compound; symmetry; functional; result
monoclinic ordered TaGe0.5Si1.5; Cm; DFT (PBEsol); "electronic density of states near the Fermi level (within about 0.2 eV) 0.274 states/eV per atom; Voigt–Reuss–Hill shear modulus 146.8 GPa; isotropic Young's modulus in the Voigt–Reuss–Hill (VRH) scheme 348.2 GPa; orientationally averaged unscreened plasma frequency 5.573 eV; ρ × λ (directional average) 13.17 10⁻¹⁶ Ω m²; νH 0.186"
tetragonal La2NbAsO8; I-4m2; WC; "highest Γ-point phonon frequency of the simulation cell 871.7 cm⁻¹; LaNbO4–LaAsO4 mixing energy (I41/amd endmembers as reference) -0.034 meV per atom"